Computed values

monoclinic HfO2(-111) hydroxylated to 2.3 bridged and 2.3 terminal OH groups/nm², surface Hf atom (bonded to 6 O, and to O of the adsorbate; 1.5 Å below the adsorbate-free surface's top heavy atom) beside intact adsorbed AlMe2(OiPr), coverage 0.76 per nm² | r2SCAN ΔSCF on r2SCAN+rVV10 geometries (remark: its lab check passed, but had no case like this; its calibration, in a metal, may not carry over; less sure for a transition metal in a compound) | binding energy Eb of the hafnium 4f7/2 level with respect to the vacuum level of the surface without adsorbates (calibrated to one measured line) 21.47 eV